Calculated properties

- nickel disilicide [#225], unsupported (110) film with a thickness of 0.76 nm, made, 4 atomic layers: r²SCAN density of states at the Fermi level 0.238 states/(eV atom)
- Si2Cl6 adsorption on Ni-terminated δ-Ni2Si(100), axes ordered b < a < c: rev-vdW-DF2 adsorption-induced change in zero-point energy 0.02 eV, Bader charge on the adsorbate (net) -0.05 e, ΔWF on adsorption, 1.05 nm² per adsorbate -0.73 eV, highest harmonic wavenumber of the adsorbate 580 cm⁻¹
- the aqueous equilibrium [WO3F(OH)]²⁻ + HF ⇌ [WO2F2(OH)2]²⁻: r2SCAN-D4/SMD//B3LYP-D4 with no outer waters (remark: not checked against measurements, and ωB97M-V/SMD's mean absolute error on binding constants is 8.1 log units) decadic logarithm of K_eq at 25 °C 8.9
- amorphous mixed oxide of indium, gallium and zinc in the atomic proportions 1:4:1, Ga atom (neighbours O at 1.82, 1.86, 1.86 and 1.92 Å; nearest metal Ga at 3.06 Å; 2.2 Å from the defect) at an O vacancy (charge +2; the missing O was bonded to 3 Ga; nearest metals Ga at 2.0 Å, Ga at 2.1 Å, Ga at 2.2 Å, Ga at 2.9 Å and Ga at 3.5 Å): HSE06 ΔSCF on r2SCAN geometries (remark: not checked against measurements; a learned potential made the glass; includes a lasting rearrangement of the glass; without the cell's charged background, about 0.2 eV higher per unit of positive charge) Ga 2p binding energy relative to the average for gallium in the defect-free film 0.58 eV
- neutral Ge atom interacting with a neutral Cd atom in vacuum, lowest electronic state found, spin-unrestricted: scalar-relativistic Hartree-Fock (remark: the basis may hold a barely bound electron too tightly; unlike r2SCAN's) net number of unpaired electrons at 0.35 Å 2
- wurtzite aluminium nitride, Cl interstitial (Cl_i), charge +1, no free-carrier scattering, averaged over directions: PBEsol (partly with r2SCAN force constants) + T-matrix and Boltzmann transport (remark: the same calculation in r2SCAN missed its lab check on dopants that give free carriers; the defect's scattering is probably a little low) threshold defect concentration (10% decrease in lattice thermal conductivity κ_lat, 300 K) 4.1e+18 cm⁻³, threshold defect concentration (50% decrease in lattice thermal conductivity κ_lat, 300 K) 5.8e+19 cm⁻³
- amorphous SiO2 with 4.1 OH per 100 Å² of surface, reaction [C4H10O2Si]H* + Hf(NMe2)4 → [C4H10O2Si]Hf(NMe2)3* + HNMe2 (Hf(NMe2)4 = tetrakis(dimethylamido)hafnium) at a full inhibitor layer of butyltrihydroxysilane (bound by Si(nBu)(OH)3 + H* → SiC4H11O2* + H2O; 2.8 per nm²), less one molecule per cell,, 1.45 nm² cell, gas at 10 Pa: transition-state theory on HSE06-D3(BJ)//r2SCAN+rVV10 (remark: not checked against measurements; from a constrained structure, not a true saddle; one patch of a glass that a learned potential made; the slab has a lower form; with estimated vibrations) log10(net TOF / s⁻¹) at 150 °C, without competing reactions 4.1, log10(net TOF / s⁻¹) at 250 °C, without competing reactions 3.4, log10(net TOF / s⁻¹) at 350 °C, without competing reactions 2.1
- melt-quenched amorphous InGaZnO4 (quench rate 3 K/ps), O atom (bonded to 2 In and 1 Ga; 3.00 Å from the defect) at an O vacancy holding one H (charge +1; as H on metal; the missing O was bonded to 1 In and 2 Ga; nearest metals Ga at 1.5 Å, Ga at 2.0 Å, In at 2.5 Å, In at 3.2 Å and Ga at 3.6 Å): LAK on r2SCAN geometries (remark: such values missed their lab check; a learned potential made the glass; includes a lasting rearrangement of the glass) nuclear quadrupole coupling constant C_Q of ¹⁷O 4.89 MHz
- gas-phase reaction TiCl3(Me-amd) → TiCl2(Me-amd) + Cl, Me-amd: N,N'-dimethylacetamidinato: ωB97M-V//PBE0-D3(BJ) bond dissociation enthalpy at 298 K 306.7 kJ/mol, free energy change ΔG for the reaction at 298 K, 1 bar 268 kJ/mol, free energy change ΔG for the reaction at 500 K, 1 bar 241 kJ/mol, free energy change ΔG for the reaction at 700 K, 1 bar 214 kJ/mol
- bare Ru(0001) surface, HfI4 adsorbed on a full inhibitor layer of (dimethylamino)trimethylsilane (bound by SiMe3(NMe2) → SiC5H14N* + ½ H2; 1.9 per nm²), 1.57 nm² cell, gas at 10 Pa: transition-state theory on rev-vdW-DF2//r2SCAN+rVV10 (remark: not checked against measurements; with estimated vibrations) base-10 logarithm of the equilibrium fractional coverage of the intact adsorbate at 250 °C, without reactions -11.3
- COS adsorbed on silicon (100)-(2×1) terminated with one Cl per dimer atom, coverage 0.85 per nm², intact: r2SCAN+rVV10 shortest nonbonded C···Cl distance between adsorbate C and surface Cl 3.44 Å, maximum change in S–C bond length upon adsorption 0.001 Å, maximum change in C–O bond length upon adsorption -0.001 Å
- gaseous Hf(NMe2)(OH)2, name: (dimethylamido)dihydroxohafnium: B2GP-PLYP-D3(BJ)//ωB97X-D3(BJ) (remark: not checked against measurements) ionisation energy (vertical) 6.10 eV, adiabatic ionization energy (AIE) 5.93 eV, vertical EA 0.28 eV, AEA 0.37 eV, vertical detachment energy of the anion 0.82 eV
- gas-phase dissociative ionization e⁻ + AsH2(NMe2) → AsH2⁺ + NMe2 + 2 e⁻: ωB97M-V//ωB97X-D3(BJ) (remark: not checked against measurements) 0 K thermochemical limit for the reaction 11.56 eV
- gaseous MoSF2, name: difluorosulfidomolybdenum: PBE0-D3(BJ)//ωB97X-D3(BJ) (remark: the singlet is spin-contaminated, so the true gap may differ much) singlet–triplet electronic energy gap (E_S − E_T) 0.26 eV
- calcium-doped Hf0.5Zr0.5O2 in the polar Pca2_1 phase, Ca on 3.12% of cation sites with compensating V_O on 1.56% of O sites, (111) film at 0% biaxial strain, one quasi-random Zr16Hf15CaO63 cell, uniform polarization reversal with oxygen crossing the cation planes, through Pbcm: HSE06 on r2SCAN+rVV10 geometries theoretical E_g (at the transition state) 4.91 eV
- bare W(110) surface, reaction Ta(NMe2)5 → Ta(NMe2)4* + NMe2* (Ta(NMe2)5 = pentakis(dimethylamido)tantalum) at a full inhibitor layer of butanethiol (bound by BuSH → C4H9* + S* + ½ H2; 2.7 per nm²), 1.48 nm² cell: optB88-vdW//r2SCAN+rVV10 (remark: not checked against measurements; a product has no bond to the surface, and might desorb; the inhibitors move aside, over an unknown barrier) ΔE_rxn (separated reactants → adsorbed products) -0.25 eV
- Ru(EtCp)2 adsorbed on Ru/Si-terminated CsCl-type RuSi(110): rev-vdW-DF2 adsorption-induced change in zero-point energy -0.01 eV, Bader charge on the adsorbate (net) 0.08 e, ΔWF on adsorption, 1.7 nm² per adsorbate -0.85 eV, highest harmonic wavenumber of the adsorbate 3148 cm⁻¹
- amorphous SiBCN with 8% H (modelled as Si28B24N54C8H10), reaction Si-C + NH3 → Si-NH2 + H-C of one molecule with one Si-C bond, mean over 3 typical bonds: r2SCAN+rVV10 (remark: barely checked against measurements; the glass is a bond-switching model; this glass's gap and easiest reactions may be those of defects; probably about 0.2 eV too low, to judge by coupled cluster on molecules; many such bonds gave no path; at some sites the attacked bond doesn't fully break; the search may have missed a lower form; at some sites a higher saddle may lie on the way; at some sites the H passes by way of another atom) barrier height ΔE‡ relative to the infinitely separated molecule and glass 5.02 eV
- gaseous ReMe, name: methylrhenium: r2SCAN-D4//ωB97X-D3(BJ) ionisation energy (vertical) 6.82 eV
- Br⁻ production by DEA to gas-phase GeH2Br with GeH2 as the neutral fragment: B2GP-PLYP-D3(BJ)//ωB97X-D3(BJ) (remark: not checked against measurements) 0 K thermochemical limit for the reaction -0.75 eV
- interstitial Rh in amorphous Si3N4, Fermi level at mid-gap: HSE06 on r2SCAN geometries (remark: not checked against measurements; a learned potential made the glass; no lower charge was tried; the guest binds to a flaw of the glass in some cells) energetically favoured charge state -1 e
- beta-gallia, substitutional Al on the Ga site next to an O interstitial (Al_Ga–O_i), charge -2, on the Ga site with 6 O at 1.94 to 2.08 Å: r²SCAN (remark: such values missed their lab check) initial-state O 1s core-level binding energy shift relative to the pristine crystal for an atom 3.1 Å from the defect center -0.83 eV, initial-state O 1s core-level binding energy shift relative to the pristine crystal for an atom 3.2 Å from the defect center -1.05 eV, initial-state O 1s core-level binding energy shift relative to the pristine crystal for an atom 3.4 Å from the defect center -1.37 eV, initial-state O 1s core-level binding energy shift relative to the pristine crystal for an atom 3.8 Å from the defect center -0.90 eV, initial-state O 1s core-level binding energy shift relative to the pristine crystal for an atom 3.9 Å from the defect center -0.54 eV, initial-state O 1s core-level binding energy shift relative to the pristine crystal for an atom 4.1 Å from the defect center -1.14 eV
- reaction Al(CH3CH(CH2)CH3)(CH2CHCH2)* → Al(CH3CH(CH2)CH3)* + CH2CHCH2* on Al/Rh-terminated RhAl(110): harmonic transition-state theory on optB88-vdW//rev-vdW-DF2 (remark: the same calculation in rev-vdW-DF2 missed its lab check on barriers) decadic logarithm of the forward rate coefficient in s⁻¹ at 200 °C 9.2, decadic logarithm of the forward rate coefficient in s⁻¹ at 300 °C 9.7, decadic logarithm of the forward rate coefficient in s⁻¹ at 400 °C 10.0, 300 °C reverse rate constant per site at unit coverages, log10(k/s⁻¹) 7.3
- pristine Cu(111), surface Cu atom (bonded to 9 Cu, and to Sn of the adsorbate; 0.1 Å below the adsorbate-free surface's top heavy atom) beside reacted SnI4 (split into I2Sn (on Cu) and 2 × I (on Cu)), coverage 1.14 per nm²: r2SCAN ΔSCF on r2SCAN+rVV10 geometries (remark: its lab check passed, but had no case like this; other products may be lower) Cu 2p3/2 core-level binding energy relative to E_F (calibrated against one experimental peak) 933.03 eV, Cu 2p3/2 relative binding energy (substrate line set to zero) 0.23 eV, Cu 2p3/2 initial-state shift vs. the substrate line 0.22 eV, core-hole screening contribution to the Cu 2p3/2 BE shift relative to the substrate signal 0.01 eV